r2SCAN+rVV10 predicts that CoGaS₃ in Cmc2₁, #36 has a largest atomic magnetic moment of 2.10 μ_B, a saturation magnetisation μ_0M_s of 0.00 T and an energy gain of the FM state over the most stable alternative spin configuration of -292 meV per magnetic atom.

r2SCAN predicts that Li₂CoS₂ in Fdd2, #43 has a largest atomic magnetic moment of 2.29 μ_B, a saturation magnetisation μ_0M_s of 0.00 T and an energy gain of the FM state over the most stable alternative spin configuration of -78.5 meV per magnetic atom.